Simulation summary

DFT (r2SCAN) predicts that GdNi2Sn2 (P4/nmm) has an electrons per atom (filled shells, Sn 5s) of 1.4, a band centre from the Fermi level (filled shells, Sn 5s) of -7.96 eV, an electrons per atom (filled shells, Sn 5p) of 3.0 and a band centre from the Fermi level (filled shells, Sn 5p) of -3.21 eV. DFT (r2SCAN) predicts that La₂OS₂ (Ibam) has an electrons per atom (filled shells, S 3p) of 4.7 and a band centre from the valence band top (filled shells, S 3p) of -1.39 eV.